With DFT (PBEsol), we obtain for H at the coincidence interface of Cu(111) with Ti(0001) (one solute atom per 0.66 nm², matched at 4:3 surface cells, rotated by 30°, Ti strained by -0.6% and -0.6%) (remark: the same calculation in r2SCAN missed its lab check; an idealized interface, with no sites tried inside the Ti; the conductor would break within itself first) a Δ(2γ_int) per solute atom in the Rice-Wang model, solute on the Cu fracture surface (negative = embrittling) of 0.13 eV.

With r2SCAN meta-GGA, we obtain for a Ga atom (bonded to 4 O; to 5 O without the defect; 3.36 Å from the defect) at interstitial H (charge +1; as a hydroxyl; nearest metals Zn at 2.4 Å, Ga at 2.5 Å, Zn at 2.6 Å, Zn at 2.8 Å and Zn at 2.9 Å) in In-Ga-Zn oxide (amorphous, 1:3:6 metal atomic ratio) (remark: not checked against measurements; a learned potential made the glass; without the cell's charged background, about 0.2 eV higher per unit of positive charge; with the core hole its sign may differ) an initial-state Ga 1s binding energy relative to the average for gallium in the defect-free film of 0.17 eV and an initial-state chemical shift of the Ga 1s XPS binding energy from the same atom's defect-free value of 0.18 eV.

With DFT (PBEsol), we obtain for the band of the antisymmetric deformation of CH3 bonded to N (4 modes per cell) at the reacting site after the step N-H* + SiMe2(NMe2)2 → N-SiMe2(NMe2)* + HNMe2 on β-Si$_{3}$N$_{4}$(0001) (NH$_{2}$: 6.0 nm⁻², NH: 6.0 nm⁻²) (simulation cell of 1.5 nm²) (remark: not checked against measurements; the product may have lower forms) an IR intensity per cell with the field normal to the surface of 27 km/mol.

Calculations on the reaction Mo((CH3)3CN)2(N(CH3)2)2* → Mo((CH3)3CN)2(N(CH3)2)* + N(CH3)2* on Mo(110) precovered with 4.6 H per nm² (A = 1.75 nm²) with harmonic transition-state theory on r²SCAN+rVV10//rev-vdW-DF2 (remark: the same calculation in rev-vdW-DF2 missed its lab check on clean surfaces' barriers; may be too fast, as any rise to the separated fragments isn't counted) yield a base-10 logarithm of the forward reaction rate constant in s⁻¹ at 200 °C of 5.6, a base-10 logarithm of the forward reaction rate constant in s⁻¹ at 300 °C of 7.0, a base-10 logarithm of the forward reaction rate constant in s⁻¹ at 400 °C of 7.9 and a log10 of the reactive sticking coefficient at 300 °C, neglecting site blocking by the layer of 0.0.

Calculations on dissociative electron capture by Cu(NH$_{2}$) in the gas phase to form Cu⁻ and NH$_{2}$ with r²SCAN-D4//ωB97X-D3(BJ) (remark: not checked against measurements) yield a thermodynamic energy threshold E$_{thr}$ at 0 K of 1.33 eV.

With TASK on r²SCAN geometries, we obtain for 3C-SiC (F-43m) with In on 1.56% of the C sites (7.6×10²⁰ cm⁻³) (periodic array of neutral dopants, at the undoped r2SCAN lattice, no spin-orbit coupling) (remark: not checked against measurements) a calculated change in the gap between the host-like VBM and CBM on doping of 0.115 eV.

With r²SCAN ΔSCF on r²SCAN+rVV10 geometries, we obtain for a C atom (in C4H9AlO; bonded to 3 H and Al) of the adsorbed product of the step O-AlMe(OiPr)* + H → O-AlMe(OCMe2)* + H2 (earlier: AlMe2(OiPr) monomer binds at O-H and loses Me as CH4) on OH-terminated α-cristobalite SiO$_{2}$(101) bearing 4.9 single Si–OH groups per square nanometer (adsorbate coverage of 0.61 per nm²) (remark: not checked against measurements; the product may have lower forms) a C 1s binding energy shift relative to C bonded to 3 H and Al in gas-phase AlMe2(OiPr) of -0.54 eV, an initial-state part of the C 1s shift (relative to C bonded to 3 H and Al in gaseous AlMe2(OiPr)) of 0.00 eV and a final-state (screening) part of the C 1s shift (relative to C bonded to 3 H and Al in gaseous AlMe2(OiPr)) of -0.54 eV.

Calculations on interstitial N in cubic Y2O3 (Ia-3) with r²SCAN with HSE06 band edges (remark: a lower state may be missing; the host's gap may be too narrow) yield an ε(2+/3+) − E$_{v}$ of 0.73 eV, an E$_{c}$ − ε(2+/3+) of 4.93 eV, an ε(1−/0) − E$_{v}$ of 2.93 eV and an E$_{c}$ − ε(1−/0) of 2.73 eV.

Calculations on Ge on Ga's site next to a vacancy of Ga in wurtzite GaN (P63mc) (charge +1, spin 3/2, about C1 symmetry, nucleus: Ga with 4 N at 1.92 to 1.97 Å, 4.77 Å from the atom with the most spin) with PBEsol on HSE06 geometries (remark: the ground state is unsure; the isotropic part lacks core polarization) yield an isotropic hyperfine parameter a(⁶⁹Ga) of -29.3 MHz and a b(⁶⁹Ga) (axial hf term, A∥ = a + 2b) of 0.45 MHz.

With B3LYP-D4/C-PCM, we obtain for the first intermediate in the aqueous cleavage of the Si-O bond of Si(OH)2F-OSiH3 (a cluster model of SiO2) by water (helped by NH4⁺) (3 further explicit waters, etchant at 1 mol/L, associative path; at this point: adduct) an interatomic distance r(Si-O) for the bond to the departing group of 1.650 Å.

With HSE06 on r²SCAN geometries, we obtain for an O atom (bonded to 3 In and 1 Ga; 3.26 Å from the defect) at interstitial H (charge +1; as a hydroxyl; nearest metals In at 2.5 Å, In at 2.7 Å, In at 2.8 Å, Zn at 2.8 Å and In at 2.9 Å) in amorphous In-Ga-Zn oxide (In:Ga:Zn = 2:1:2) (remark: such values missed their lab check; a learned potential made the glass; includes a lasting rearrangement of the glass) a NQCC C_Q for ¹⁷O of 3.40 MHz.

Calculations on an adatom of In on free-standing monolayer h-BN with r²SCAN+rVV10 (remark: the electrons may not be bound; the conduction band edge is a weakly bound state; such values missed their lab check) yield an E$_{c}$ − ε(1−/0) of 0.31 eV.

With r²SCAN+rVV10 with HSE06 band edges, we obtain for the $\mathrm{Na_{Sn}}$ defect in alpha-SnO (remark: this method missed its lab check) a maximum stable charge state, q$_{max}$ of 0.00 e and a minimum stable charge state of -1 e.

Calculations on the removal of one surface atom as Cu(g) on copper (110) surface, bare before adsorption, with 5.6 × 10¹⁴ H atoms/cm² adsorbed (cell area 0.72 nm²) with RPBE//r²SCAN+rVV10 (remark: not checked against measurements; an upper bound) yield a lowest removal energy found among the sites, with any ligands supplied by the surface of 3.21 eV.

With HSE06 hybrid DFT, we obtain for interstitial hydrogen near the GeO$_{2}$/Ge(001) heterointerface (depth of 2.4 Å in amorphous GeO$_{2}$ from interface 1, 1 O neighbor(s) in charge state +1, 1 O neighbor(s) in charge state -1) (remark: one site in one model; the H stays a proton, with its electrons on the stack's own atoms) a net spin moment of the cell at charge -1 of 0.00 μB, a H–O bond length, the shortest bond of the H atom, in charge state -1 of 0.963 Å and an intrinsic atomic orbital (IAO) partial charge of H in charge state -1 of 0.41 e.

With rev-vdW-DF2, we obtain for the elementary step Al(CH$_{3}$CH(CH$_{2}$)CH$_{3}$)F* → CH$_{3}$CH(CH$_{2}$)CH$_{3}$* + AlF* on Al$_{3}$Ta(110) (Al termination) (remark: the saddle has no imaginary mode on a rigid slab) an Al–C distance in the transition state, breaking bond of 4.16 Å and a ZPE correction to E$_{a}$,fwd of -0.02 eV.

Calculations on the reaction O-H* + HfCl4 → O-HfCl3* + HCl at a full inhibitor layer of butanethiol (bound by BuSH + OH* → C4H9S* + H2O; 3.3 per nm²), less one molecule per cell, on a-HfO$_{2}$ with an OH site density of 6.7 sites/nm² (supercell area of 1.19 nm²) with r²SCAN+rVV10 (remark: an unconfirmed saddle; one patch of a glass that a learned potential made) yield a H–Cl distance between the reacting atoms in the transition state of 1.39 Å, a Hf–O distance between the reacting atoms in the transition state of 1.91 Å, an O–H distance between the reacting atoms in the transition state of 1.47 Å and a Hf–Cl distance between the reacting atoms in the transition state of 3.20 Å.

With ωB97M-V without VV10//ωB97X-D3(BJ), we obtain for gaseous CoCl(CO)2 (name: dicarbonylchlorocobalt) a dipole moment of 4.38 D.

With CCSD(T)//ωB97X-D3(BJ), we obtain for the gas-phase dissociation AlMe(OiPr) → Al(OiPr) + CH3 (remark: not checked against measurements) a BDE at 0 K of 1.34 eV.

With r2SCAN meta-GGA, we obtain for an O atom (bonded to 2 In, 1 Ga and 1 Zn; 2.78 Å from the defect) at interstitial H (charge -1; as a hydroxyl; nearest metals Ga at 2.4 Å, Zn at 2.7 Å, In at 2.7 Å, Ga at 2.9 Å and Ga at 3.0 Å) in amorphous form of InGaZnO$_{4}$ (remark: not checked against measurements; a learned potential made the glass; metals trap two of the electrons, and in HSE06 such forms are almost never as stable as charge +1; includes a lasting rearrangement of the glass; without the cell's charged background, about 0.2 eV higher per unit of positive charge; with the core hole its sign may differ) an initial-state O 1s binding energy relative to the average for oxygen in the defect-free film of 0.90 eV and an initial-state chemical shift of the O 1s XPS binding energy from the same atom's defect-free value of 0.21 eV.

With rev-vdW-DF2//r²SCAN+rVV10, we obtain for the reaction Ru(acac)3* → Ru(acac)3(g) at the added Ru atom (originally bonded to 3 Ru) on Ru(0001) with an adatom (cell area 1.57 nm²) (remark: not checked against measurements; crowded by its periodic images; its electronic state is in doubt) an E$_{des}$(etch product) of 3.62 eV.

Calculations on the aqueous equilibrium [Al(H2O)6]³⁺ + C6H5O7³⁻ ⇌ [Al(C6H5O7)(H2O)3] + 3 H2O (ligand, in any protonation state: citrate) with ωB97M-V/C-PCM//B3LYP-D4 with no outer waters (remark: the same calculation in ωB97M-V/SMD missed its lab check) yield a common logarithm of the equilibrium binding constant at 25 °C of 54.0.

With detailed balance with unit sticking on optB88-vdW//rev-vdW-DF2, we obtain for MoI3 adsorbed on Mo/Si-terminated tetragonal MoSi2(110) (remark: the same calculation in rev-vdW-DF2 missed its lab check on binding energies) a desorption rate constant at 200 °C, log10(k/s⁻¹) of -40.7, a desorption rate constant at 300 °C, log10(k/s⁻¹) of -30.4 and a desorption rate constant at 400 °C, log10(k/s⁻¹) of -23.2.

Calculations on aqueous C7H3NO4²⁻ (singlet; ligand, in any protonation state: dipicolinate) with B3LYP-D4/C-PCM with no outer waters yield a zero point energy E$_{ZP}$ of 243.1 kJ/mol.

With r²SCAN+rVV10, we obtain for InCl$_{3}$/monolayer MoS$_{2}$, freestanding (coverage 0.72 × 10¹⁴ cm⁻², molecular state) a surface distortion energy of 0.01 eV, an energy cost of distorting the adsorbate from its free geometry to its adsorbed geometry of 0.16 eV, a ΔE$_{int}$ of the deformed adsorbate and slab of -0.96 eV, a nonlocal vdW term of the adsorption energy of -0.38 eV, a ΔE$_{ZPE}$ on adsorption of 0.01 eV and a top harmonic vibrational wavenumber of the adsorbate of 367 1/cm.

With r²SCAN + spin-orbit coupling + Boltzmann transport with a constant mean free path, we obtain for Rh$_{2}$B (Pnma) (structure optimized with r2SCAN, axes chosen so that c > a > b) (remark: the same calculation in r2SCAN missed its lab check; a component's sign depends on the scattering that is assumed) a 295 K ordinary Hall coeff. (low field, B along a, − for electrons, + for holes) of 0.394 ×10⁻¹⁰ m³/C, an ordinary R$_{H}$ at 295 K (H ∥ b, low-field limit, negative if electron-like) of -3.00 ×10⁻¹⁰ m³/C, a low-field ordinary Hall coefficient R$_{H}$ at 295 K for B ∥ c of 0.475 ×10⁻¹⁰ m³/C and an ordinary Hall coefficient R$_{0}$ in the weak-field limit at 295 K, averaged over directions (negative for electron-like carriers) of -0.710 ×10⁻¹⁰ m³/C.

With r2SCAN meta-GGA, we obtain for substitutional W on Ni sites at the Σ3 (112)[1$\bar{1}$0] STGB in CsCl-structured NiAl (number of solute atoms per unit GB area = 4.98 nm⁻²) a minimum W–Al separation of 2.46 Å, a minimum W–Ni separation of 2.77 Å, a Q$_{Bader}$ of solute W of -2.75 e and an additional expansion perpendicular to the boundary plane vs. the clean boundary of 0.26 Å.

Calculations on a Cl atom (bonded to Zr; one of 4 alike) of gaseous zirconium tetrachloride (ZrCl4) (molecule in vacuo) with r²SCAN on r²SCAN+rVV10 geometries yield a ground-state QTAIM charge of Cl of -0.58 e and a QTAIM charge of Cl in the presence of the core hole, including the hole's charge of 0.12 e.

Calculations on Al(EtCp)Cl2 adsorbed on Al/Co-terminated CoAl(110) with rev-vdW-DF2 (remark: this method missed its lab check on binding energies) yield a G$_{ads}$ (harmonic), 10 Pa, 200 °C of -1.78 eV, a G$_{ads}$ (harmonic), 10 Pa, 300 °C of -1.47 eV and a G$_{ads}$ (harmonic), 10 Pa, 400 °C of -1.16 eV.

Calculations on the $\mathrm{W_{Si}}$ defect in 4H-SiC (4H polytype, charge +1, spin 1/2, on the quasi-cubic site of Si, about Cs symmetry, nucleus: Si with 4 C at 1.87 to 1.90 Å, 3.09 Å from the atom with the most spin) with HSE06 hybrid DFT (remark: the isotropic part lacks core polarization) yield a ²⁹Si principal hyperfine coupling constant (smallest in magnitude) of -64.6 MHz, a ²⁹Si principal hyperfine coupling constant (intermediate in magnitude) of -65.3 MHz and a largest-magnitude principal component of A(²⁹Si) of -76.7 MHz.

With LAK on r²SCAN geometries, we obtain for an O atom (bonded to 2 In and 2 Ga at 1.87 to 2.39 Å) in In-Ga-Zn oxide (amorphous, 3:2:1 metal atomic ratio) (quenched structure 1, no defects) (remark: such values missed their lab check; a learned potential made the glass) a NQCC C_Q for ¹⁷O of 2.35 MHz.

Calculations on the recoil ejection of Si from the surface of bare Si(100), with buckled dimers (p(2×2)) (kick along the outward normal to the Si atom, which has 4 Si-Si bonds to the surface and lies 1.46 Å below the highest atom, 1.18 nm² cell at 0 K, one trajectory after a recoil of 10.49 eV) with r²SCAN molecular dynamics yield a potential energy gain after 6.46 fs of 1.14 eV, a potential energy gain after 13.54 fs of 2.70 eV, a potential energy gain after 20.03 fs of 3.21 eV, a potential energy gain after 28.39 fs of 4.01 eV, a potential energy gain after 37.37 fs of 4.94 eV and a potential energy gain after 47.3 fs of 5.98 eV.